First-principles data

With DFT-r2SCAN, we obtain for MnNi3 (space group Pmmn) a principal EFG component Vzz at the Mn site of -0.29 ×10²¹ V/m², an asymmetry parameter of the electric field gradient at Mn of 0.20, a magnitude of the Mn quadrupole coupling constant of 2.34 MHz and a Mn NQR frequency ν_NQR (highest line) of 0.696 MHz.